HSE06 + one-dimensional multiphonon theory run on alpha-Al2O3 in R-3c, Re on Al's site, net spin 2 μB at charge 0 and 1 μB at charge -1 (remark: other routes probably dominate; such values missed their lab check badly, and real capture can be far faster) finished: σn (direct multiphonon, 300 K, q = 0) = 1e-20 cm², σn (direct multiphonon, 150 K, q = 0) = 9.8e-21 cm², σn (direct multiphonon, 450 K, q = 0) = 1.5e-20 cm², electron trapping coefficient at 300 K via direct multiphonon emission, trap charge state 0 prior to capture = 1.9e-13 cm³/s, Eσ for electron capture near 300 K, initial charge state q = 0 = 0.02 eV
HSE06 + one-dimensional multiphonon theory run on diamond (C), substitutional palladium dopant, spin magnetic moments of 3 and 2 μB in charge states -1 and -2, respectively (remark: such values missed their lab check badly, and real capture can be far faster) finished: σn (direct multiphonon, 300 K, q = -1) = 2.1e-19 cm², σn (direct multiphonon, 150 K, q = -1) = 2.8e-20 cm², σn (direct multiphonon, 450 K, q = -1) = 4.9e-19 cm², electron trapping coefficient at 300 K via direct multiphonon emission, trap charge state -1 prior to capture = 3.5e-12 cm³/s, Eσ for electron capture near 300 K, initial charge state q = -1 = 0.06 eV
HISS + one-dimensional multiphonon theory with HSE06 coupling run on monoclinic HfO₂ in P2₁/c, vacancy–barium defect pair (Va_O–Ba_Hf), 3-fold Hf-coordinated O site, mean distance 2.08 Å, total magnetic moment 0 μB for q = 0 and 1 μB for q = -1 (remark: such values missed their lab check badly, and real capture can be far faster) finished: σn (direct multiphonon, 300 K, q = 0) = 8.5e-15 cm²
r2SCAN + one-dimensional multiphonon theory with HSE06 coupling run on rutile TiO₂ in P4₂/mnm, rhodium-for-titanium substitution, spin magnetic moments of 3 and 2 μB in charge states +2 and +1, respectively (remark: depends on the cell's size; the host also self-traps holes; from an extrapolated curve; other routes probably dominate; such values missed their lab check badly, and real capture can be far faster) finished: σp (direct multiphonon, 300 K, q = +1) = 1.1e-19 cm²
r2SCAN + one-dimensional multiphonon theory with HSE06 coupling run on wurtzite AlN in P63mc, P on Al's site, net spin 1 μB at charge +1 and 0 μB at charge 0, in a metastable form at charge +1 (remark: one charge is never the lowest (negative U); such values missed their lab check badly, and real capture can be far faster) finished: σn (direct multiphonon, 300 K, q = +1) = 1.2e-13 cm²
HSE06 + one-dimensional multiphonon theory run on c-BN, native boron interstitial, spin magnetic moments of 0 and 1 μB in charge states +3 and +2, respectively (remark: one charge is never the lowest (negative U); one vibration describes it poorly; from an extrapolated curve; near or past the s-wave limit, so it only shows fast capture; such values missed their lab check badly, and real capture can be far faster) finished: σn (direct multiphonon, 300 K, q = +3) = 4.2e-13 cm², σn (direct multiphonon, 150 K, q = +3) = 8.4e-13 cm², σn (direct multiphonon, 450 K, q = +3) = 2.8e-13 cm², electron trapping coefficient at 300 K via direct multiphonon emission, trap charge state +3 prior to capture = 7.6e-06 cm³/s, Eσ for electron capture near 300 K, initial charge state q = +3 = -0.03 eV
DD-r2SCAN + one-dimensional multiphonon theory with HSE06 coupling run on ZnO, vacancy–indium defect pair (Va_Zn–In_Zn), spin magnetic moments of 1 and 0 μB in charge states 0 and -1, respectively (remark: the carrier changes its orbital on the way; from an extrapolated curve; near or past the s-wave limit, so it only shows fast capture; depends on where the coupling is taken; such values missed their lab check badly, and real capture can be far faster) finished: σp (direct multiphonon, 300 K, q = -1) = 5.5e-14 cm²
r2SCAN + one-dimensional multiphonon theory with HSE06 coupling run on quartz (SiO₂) in P3₂21, zirconium–zirconium defect pair (Zr_Si–Zr_Si), spin state with total moment 0 μB for defect charge 0 and 1 μB for defect charge -1, metastable form of the defect at charge 0 (remark: the same atoms are lower as another defect; the pair isn't bound at some charges; from an extrapolated curve; such values missed their lab check badly, and real capture can be far faster) finished: σn (direct multiphonon, 300 K, q = 0) = 6e-17 cm²
r2SCAN + one-dimensional multiphonon theory with HSE06 coupling run on InGaZnO4 in P2/m, Si on Ga's site next to a vacancy of In, with its cations ordered, on the In site with 6 O neighbours at a mean 2.19 Å, net spin 2 μB at charge 0 and 1 μB at charge -1 (remark: one charge is never the lowest (negative U); the same atoms are lower as another defect; from an extrapolated curve; near or past the s-wave limit, so it only shows fast capture; such values missed their lab check badly, and real capture can be far faster) finished: σp (direct multiphonon, 300 K, q = -1) = 3.4e-14 cm²
HSE06 + one-dimensional multiphonon theory run on baddeleyite (ZrO₂), interstitial nitrogen, spin magnetic moments of 1 and 0 μB in charge states +2 and +1, respectively (remark: the host also self-traps holes; from an extrapolated curve; depends on where the coupling is taken; such values missed their lab check badly, and real capture can be far faster) finished: σp (direct multiphonon, 300 K, q = +1) = 2.2e-16 cm², σp (direct multiphonon, 150 K, q = +1) = 3.8e-17 cm², σp (direct multiphonon, 450 K, q = +1) = 5e-16 cm², direct multiphonon hole capture coefficient at 300 K for the defect in charge state +1 = 1.4e-09 cm³/s, apparent activation energy Eσ for hole capture at charge +1, from the cross-section near 300 K = 0.06 eV
r2SCAN + one-dimensional multiphonon theory with HSE06 coupling run on monoclinic Ga₂O₃, selenium-for-oxygen substitution, O sublattice position coordinated by 4 Ga atoms, mean separation 2.01 Å, total spin magnetization 0 μB (charge state +4), 1 μB (charge state +3), metastable state of the +3 defect (remark: it has rearranged away from the named sites; one charge is never the lowest (negative U); an unsure charge correction; from an extrapolated curve; other routes probably dominate; such values missed their lab check badly, and real capture can be far faster) finished: σn (direct multiphonon, 300 K, q = +4) = 1.8e-16 cm²
DD-r2SCAN + one-dimensional multiphonon theory with HSE06 coupling run on β-Si3N4 in P63/m, C on N's site next to a vacancy of N, on the N site with 3 Si neighbours at a mean 1.73 Å and the N site with 3 Si neighbours at a mean 1.74 Å, net spin 1 μB at charge -1 and 0 μB at charge -2, in a metastable form at charge -2 (remark: the pair isn't bound at some charges; depends on where the coupling is taken; such values missed their lab check badly, and real capture can be far faster) finished: σn (direct multiphonon, 300 K, q = -1) = 2.4e-21 cm²